Calculated properties

Within PBEsol, ZrNi4Zn in F-43m, no. 216 is found to have a near-Fermi-level density of states (DOS, window half-width ≈ 0.2 eV) of 0.614 states/eV per atom, an intraband plasma frequency ωp (isotropic average) of 2.757 eV and a product of resistivity and electron mean free path, averaged over directions of 17.50 10⁻¹⁶ Ω m².
Within HSE12s+SOC, Y2In2S in R-3m, no. 166 (+2% biaxial strain in the (0001) plane) is found to have a near-Fermi-level density of states (DOS, window half-width ≈ 0.2 eV) of 0.515 states/eV per atom, a strain-induced change in total energy of 5.536 meV per atom and a mean biaxial stress (tension positive) of 1.583 GPa.
Within r²SCAN-L, PtAl4 in R-3m, no. 166 (on the lattice of NiAl4) is found to have a near-Fermi-level density of states (DOS, window half-width ≈ 0.2 eV) of 0.357 states/eV per atom.
Within r2SCAN, AuPd in I41/amd, no. 141 (on the lattice of AuCu) is found to have a near-Fermi-level density of states (DOS, window half-width ≈ 0.2 eV) of 0.493 states/eV per atom and a ⟨vF⟩ of 4.996 10⁵ m/s.
Ti2Ru3RhAl2 in P4/mmm was studied in HSE06, where its near-Fermi-level density of states (DOS, window half-width ≈ 0.2 eV) equals 0.240 states/eV per atom.
Within PBEsol, Ru2Pt3Ag in P4/mmm, no. 123 (on the lattice of Ru2Ni3Ag) is found to have a near-Fermi-level density of states (DOS, window half-width ≈ 0.2 eV) of 1.014 states/eV per atom.
Within PBEsol, CdZnSn in P63mc, no. 186 is found to have a near-Fermi-level density of states (DOS, window half-width ≈ 0.2 eV) of 0.385 states/eV per atom, an intraband plasma frequency ωp (isotropic average) of 7.081 eV, an in-plane Drude plasma frequency of 7.233 eV, a Drude plasma energy ħω_p along the c axis of 6.767 eV, a product of resistivity and electron mean free path, averaged over directions of 10.51 10⁻¹⁶ Ω m² and a basal-plane resistivity scaling figure of merit (ρ0λ) of 10.30 10⁻¹⁶ Ω m².
Within LDA, MgHf2Rh in P4mm, no. 99 (at 6 GPa) is found to have a near-Fermi-level density of states (DOS, window half-width ≈ 0.2 eV) of 0.401 states/eV per atom and a ⟨vF⟩ of 4.553 10⁵ m/s.
Within r2SCAN, Hf2AuB2 in Cmmm, no. 65 is found to have a near-Fermi-level density of states (DOS, window half-width ≈ 0.2 eV) of 0.378 states/eV per atom, an intraband plasma frequency ωp (isotropic average) of 5.612 eV and a product of resistivity and electron mean free path, averaged over directions of 10.87 10⁻¹⁶ Ω m².
Within rVV10+U, EuNiZnAl2 in I4mm, no. 107 is found to have a near-Fermi-level density of states (DOS, window half-width ≈ 0.2 eV) of 0.678 states/eV per atom, a degree of spin polarisation around EF of 4.93 % and a maximum local spin moment of 6.689 Bohr magnetons.
Within HSE06, Zr2NbAg in P4/mmm, no. 123 is found to have a near-Fermi-level density of states (DOS, window half-width ≈ 0.2 eV) of 0.847 states/eV per atom and a ⟨vF⟩ of 4.003 10⁵ m/s.
RuAl5 in P-62m, no. 189 was studied in MS1, where its near-Fermi-level density of states (DOS, window half-width ≈ 0.2 eV) equals 0.396 states/eV per atom.
Within PBEsol, NbAu in Pmma, no. 51 is found to have a near-Fermi-level density of states (DOS, window half-width ≈ 0.2 eV) of 0.740 states/eV per atom, a modulus of rigidity (Hill average) of 66.11 GPa, an E_Hill of 178.9 GPa, a νH of 0.353, a longitudinal sound speed in the polycrystalline material of 4.523 km/s and a speed of sound (shear waves, polycrystal) of 2.154 km/s.
ScIr2NiB in P4/mmm, no. 123 was studied in LDA, where its near-Fermi-level density of states (DOS, window half-width ≈ 0.2 eV) equals 0.168 states/eV per atom.
Zr2Ag3 in I4/mmm, no. 139 was studied in rev-vdW-DF2, where its near-Fermi-level density of states (DOS, window half-width ≈ 0.2 eV) equals 1.035 states/eV per atom.
Within PBEsol, C15 NbCr2 in Fd-3m (-2.4% uniaxial strain along [110]) is found to have a near-Fermi-level density of states (DOS, window half-width ≈ 0.2 eV) of 1.130 states/eV per atom, a strain-induced change in total energy of 4.717 meV per atom and a uniaxial stress σ (positive in tension) of -4.695 GPa.